DFT results

layer of adsorbed CH₃CH(CH₂)CH₃ on the Al/Cu-terminated (101) facet of θ-CuAl₂, in-plane cell area 1.41 nm² | RPBE//rev-vdW-DF2 (remark: not checked against measurements; the surface itself rearranges) | average formation energy per adsorbate at a coverage of 5.0 nm⁻², relative to gas-phase CH₄ and H₂: 3.81 eV | average formation energy per adsorbate at a coverage of 5.7 nm⁻², relative to gas-phase CH₄ and H₂: 4.35 eV
adlayer of NiCp on Ni/Si-terminated NiSi(010) (axes b < a < c), in-plane cell area 1.73 nm² | optB88-vdW//rev-vdW-DF2 (remark: not checked against measurements) | adsorbate formation energy averaged over the layer, 0.6 nm⁻², with chemical potentials set by Ni(s), CH₄(g) and H₂(g): 4.06 eV | adsorbate formation energy averaged over the layer, 1.2 nm⁻², with chemical potentials set by Ni(s), CH₄(g) and H₂(g): 4.33 eV | adsorbate formation energy averaged over the layer, 1.7 nm⁻², with chemical potentials set by Ni(s), CH₄(g) and H₂(g): 4.28 eV | adsorbate formation energy averaged over the layer, 2.3 nm⁻², with chemical potentials set by Ni(s), CH₄(g) and H₂(g): 4.32 eV | adsorbate formation energy averaged over the layer, 2.9 nm⁻², with chemical potentials set by Ni(s), CH₄(g) and H₂(g): 4.39 eV | adsorbate formation energy averaged over the layer, 3.5 nm⁻², with chemical potentials set by Ni(s), CH₄(g) and H₂(g): 4.51 eV
CHC overlayer on Ir(100), in-plane cell area 1.19 nm² | optB88-vdW//rev-vdW-DF2 | average formation energy per adsorbate at a coverage of 0.8 nm⁻², relative to gas-phase CH₄ and H₂: 1.74 eV | average formation energy per adsorbate at a coverage of 3.4 nm⁻², relative to gas-phase CH₄ and H₂: 1.76 eV | average formation energy per adsorbate at a coverage of 5.0 nm⁻², relative to gas-phase CH₄ and H₂: 1.89 eV | average formation energy per adsorbate at a coverage of 6.7 nm⁻², relative to gas-phase CH₄ and H₂: 2.08 eV | average formation energy per adsorbate at a coverage of 7.6 nm⁻², relative to gas-phase CH₄ and H₂: 2.36 eV | average formation energy per adsorbate at a coverage of 8.4 nm⁻², relative to gas-phase CH₄ and H₂: 2.64 eV
adlayer of hfac on Al/Cu-terminated η2-CuAl(001) (axes b < c < a), 1.48 nm² cell, hfac: hexafluoroacetylacetonate | r2SCAN+rVV10//rev-vdW-DF2 (remark: not checked against measurements; at best metastable in rev-vdW-DF2; a forced packing, past saturation) | ΔEf per adsorbate at θ = 3.4 nm⁻² (ref. H₂O(g), CH₄(g), HF(g), H₂(g)): 8.49 eV
an adlayer of CH3O on Al/Ru-terminated RuAl(110), 1.01 nm² cell | optB88-vdW//rev-vdW-DF2 (remark: not checked against measurements; the surface itself rearranges; at best metastable in rev-vdW-DF2; may be far too high, as forms that rebuild the surface were set aside) | average formation energy per adsorbate at a coverage of 12.8 nm⁻², relative to gas-phase CH₄, H₂O and H₂: 1.28 eV
Me-amd adsorbates on Ni₂Al₃(101̄1) with Al termination, 1.21 nm² cell, Me-amd: N,N'-dimethylacetamidinate | optB88-vdW//rev-vdW-DF2 (remark: not checked against measurements) | average formation energy per adsorbate at a coverage of 0.8 nm⁻², relative to gas-phase CH₄, NH₃ and H₂: 1.67 eV | average formation energy per adsorbate at a coverage of 1.7 nm⁻², relative to gas-phase CH₄, NH₃ and H₂: 1.69 eV | average formation energy per adsorbate at a coverage of 2.5 nm⁻², relative to gas-phase CH₄, NH₃ and H₂: 1.75 eV | average formation energy per adsorbate at a coverage of 3.3 nm⁻², relative to gas-phase CH₄, NH₃ and H₂: 1.99 eV | average formation energy per adsorbate at a coverage of 4.1 nm⁻², relative to gas-phase CH₄, NH₃ and H₂: 2.61 eV
an adlayer of MoCp on Si-terminated Mo5Si3(110), 1.01 nm² cell | optB88-vdW//rev-vdW-DF2 (remark: not checked against measurements; a forced packing, past saturation) | adsorbate formation energy averaged over the layer, 5.0 nm⁻², with chemical potentials set by Mo(s), CH₄(g) and H₂(g): 5.61 eV
CH overlayer on Rh(100), in-plane cell area 1.16 nm² | r2SCAN+rVV10//rev-vdW-DF2 | average formation energy per adsorbate at a coverage of 0.9 nm⁻², relative to gas-phase CH₄ and H₂: 0.29 eV | average formation energy per adsorbate at a coverage of 3.4 nm⁻², relative to gas-phase CH₄ and H₂: 0.28 eV | average formation energy per adsorbate at a coverage of 5.2 nm⁻², relative to gas-phase CH₄ and H₂: 0.32 eV | average formation energy per adsorbate at a coverage of 6.9 nm⁻², relative to gas-phase CH₄ and H₂: 0.36 eV | average formation energy per adsorbate at a coverage of 7.7 nm⁻², relative to gas-phase CH₄ and H₂: 0.48 eV | average formation energy per adsorbate at a coverage of 8.6 nm⁻², relative to gas-phase CH₄ and H₂: 0.58 eV
C2H5C5H4 overlayer on Co–Si-terminated CoSi₂(110), in-plane cell area 1.21 nm² | RPBE//rev-vdW-DF2 (remark: not checked against measurements; lies above a mixture of thinner and denser layers in rev-vdW-DF2) | average formation energy per adsorbate at a coverage of 4.1 nm⁻², relative to gas-phase CH₄ and H₂: 9.08 eV